Calculated properties

We ran r2SCAN+rVV10 shifted to the HSE06 gap on C12H17NS2 in P2_1 and found that its optical absorption edge at 1 μm⁻¹ (direct transitions only) is 4.21 eV, its calculated absorption onset relative to the band gap is 0.28 eV, its optical absorption edge at 10 μm⁻¹ (direct transitions only) is 4.71 eV, its α_dir(589 nm) is 0.00 per μm and its ideal PCE at 0.5 μm absorber thickness (direct transitions only) is 0.0 %.